Simulation summary

Within r²SCAN, WReO₆ [P4/mmm, tetragonal] is found to have a mean density of states in a window of roughly ±0.2 eV centred on EF of 0.163 states/eV per atom. ThBi₂ [P4/nmm, tetragonal] was studied in BLYP (remark: doubtful), where its mean density of states in a window of roughly ±0.2 eV centred on EF equals 0.432 states/eV per atom. Within GGA-PBE, MoAl₂ [I4/mmm, tetragonal] is found to have a mean density of states in a window of roughly ±0.2 eV centred on EF of 0.918 states/eV per atom and an average Fermi velocity of 3.056 10⁵ m/s. Within DFT-LDA, NaCl-type AgF (remark: doubtful) is found to have a mean density of states in a window of roughly ±0.2 eV centred on EF of 0.234 states/eV per atom. Within rev-vdW-DF2, Sn2CTe2 [I4/mmm] is found to have a mean density of states in a window of roughly ±0.2 eV centred on EF of 0.385 states/eV per atom. Ag₄In [P6̄m2, hexagonal] was studied in PBE+D3(BJ), where its mean density of states in a window of roughly ±0.2 eV centred on EF equals 0.248 states/eV per atom. VAlO₃ [R32, rhombohedral] (+2% uniaxial strain along [11-20]) was studied in GGA-PBEsol, where its mean density of states in a window of roughly ±0.2 eV centred on EF equals 0.488 states/eV per atom, its spin polarization near the Fermi level equals 99.99 %, its largest atomic spin magnetic moment equals 1.457 Bohr magnetons, its elastic strain energy equals 3.176 meV/atom and its σ (uniaxial, tension positive) equals 5.709 GPa. Within GGA-PBE, BaSnPb₂O₆ [P4/mmm, tetragonal] (on the lattice of BaSnZr2O6) (remark: doubtful) is found to have a mean density of states in a window of roughly ±0.2 eV centred on EF of 0.055 states/eV per atom. HgNO3 [R3m] was studied in GGA-PBEsol, where its mean density of states in a window of roughly ±0.2 eV centred on EF equals 0.231 states/eV per atom, its GH equals 5.58 GPa, its Young's modulus (Voigt–Reuss–Hill average) equals 15.74 GPa, its C11 equals 57.94 GPa, its C12 equals 40.23 GPa and its C13 equals 18.74 GPa. Within GGA-PBEsol, NbW₂S₆ [P3̄m1, trigonal] (at 3 GPa) is found to have a mean density of states in a window of roughly ±0.2 eV centred on EF of 0.443 states/eV per atom. TiNbCo₆ [P4/mmm, tetragonal] was studied in LAK, where its mean density of states in a window of roughly ±0.2 eV centred on EF equals 0.591 states/eV per atom. Within PW91, Pt [Fm3̄m, cubic] is found to have a mean density of states in a window of roughly ±0.2 eV centred on EF of 1.881 states/eV per atom, an average Fermi velocity of 4.057 10⁵ m/s, a direction-averaged Drude plasma frequency of 8.496 eV and a bulk resistivity × MFP, directional mean of 3.595 10⁻¹⁶ Ω m². Measurements on it find a plasma energy of 5.1 eV.